## CaFe$_2$Ti$_2$(PO$_4$)$_6$ in R3, rhombohedral
r2SCAN+U results
mean on-site interatomic force constant (IFC) for Ca: 86 N/m
mean on-site interatomic force constant (IFC) for Fe: 282 N/m
mean on-site interatomic force constant (IFC) for Ti: 369 N/m
mean on-site interatomic force constant (IFC) for P: 913 N/m
mean on-site interatomic force constant (IFC) for O: 332 N/m

## CaMnSnO$_4$ in Imma, orthorhombic
r2SCAN+U results
mean on-site interatomic force constant (IFC) for Ca: 162 N/m
mean on-site interatomic force constant (IFC) for Mn: 130 N/m
mean on-site interatomic force constant (IFC) for Sn: 406 N/m
mean on-site interatomic force constant (IFC) for O: 176 N/m

## Rb$_2$Se$_2$ in P$\bar{6}$2m, hexagonal
r2SCAN+rVV10 results
mean on-site interatomic force constant (IFC) for Rb: 32 N/m
mean on-site interatomic force constant (IFC) for Se: 78 N/m

## Na3B3O5(OH)2 in Pnma
r2SCAN results
mean on-site interatomic force constant (IFC) for Na: 60 N/m
mean on-site interatomic force constant (IFC) for H: 253 N/m
mean on-site interatomic force constant (IFC) for B: 612 N/m
mean on-site interatomic force constant (IFC) for O: 407 N/m